Calculated properties

monoclinic Mg3SnSi2O8 (#12), +2% (100) biaxial strain; DFT-PBEsol; hole effective mass mh* harmonically averaged over directions: 2.387 m0; strain energy Es: 5.428 meV atom⁻¹; direction-averaged in-plane stress σip (positive for tension): 3.717 GPa
NaSrHgBi (F-43m), -4.5% biaxial strain in the (001) plane, other dimensions held; DFT-PBEsol (remark: doubtful: the gap is so narrow that the bands may be inverted); hole effective mass mh* harmonically averaged over directions: 0.123 m0
triclinic C10H14O4Pt (#2), pressure: 1.5 GPa; r2SCAN+rVV10 (remark: doubtful); hole effective mass mh* harmonically averaged over directions: 1.618 m0
cinnabar mercuric telluride; TASK; hole effective mass mh* harmonically averaged over directions: 0.669 m0; vs experimental value: HgTe (F-43m): hole mass 0.5 m_e (density-of-states)
tetragonal ordered In0.5Al0.5BN2 (#121); LAK (remark: doubtful); hole effective mass mh* harmonically averaged over directions: 0.644 m0
α-cesium lead trichloride, -2% (001) biaxial strain; SCAN; hole effective mass mh* harmonically averaged over directions: 0.181 m0; strain energy Es: 7.333 meV atom⁻¹; direction-averaged in-plane stress σip (positive for tension): -1.455 GPa
cubic neon (#225), pressure: 4 GPa; rVV10 (remark: doubtful); hole effective mass mh* harmonically averaged over directions: 3.444 m0
tetragonal AlHf2NbO8 (#119); DFT-r2SCAN; hole effective mass mh* harmonically averaged over directions: 2.104 m0
monoclinic ordered LiInTe1.5S0.5 (#5); DFT-PBEsol; hole effective mass mh* harmonically averaged over directions: 0.334 m0
tetragonal ordered Hf0.75Zr0.25O2 (#115), -3% (001) biaxial strain; vdW-DF-C09 (remark: doubtful); hole effective mass mh* harmonically averaged over directions: 1.186 m0
tetragonal Cs2NiCl5 (#123); r2SCAN+rVV10; hole effective mass mh* harmonically averaged over directions: 0.937 m0; largest atomic spin magnetic moment: 0.802 Bohr magnetons
urea phase IV (CH4N2O); r2SCAN+D3(BJ); hole effective mass mh* harmonically averaged over directions: 3.629 m0
cubic BaSrFeSbO6 (#216); DFT-r2SCAN (remark: doubtful); hole effective mass mh* harmonically averaged over directions: 0.666 m0
rhombohedral ordered GaSe0.5S0.5 (#160); r2SCAN+D4; hole effective mass mh* harmonically averaged over directions: 0.411 m0
delafossite LaCuO2, +1.6% (10-10) biaxial strain; r2SCAN+D4 (remark: doubtful); hole effective mass mh* harmonically averaged over directions: 2.197 m0
BaSr2CaSb2O (I4mm); v2-sregTM (remark: doubtful); hole effective mass mh* harmonically averaged over directions: 0.302 m0